First-principles data

[r2SCAN meta-GGA] L12 Al3Sc Σ5 (310)[001] symmetric tilt boundary with Zn replacing Al, 0.95 solute atoms per nm² (remark: not checked against measurements): energy of segregation from the same kind of site in bulk Al3Sc to the most stable site (negative if bound) = -0.27 eV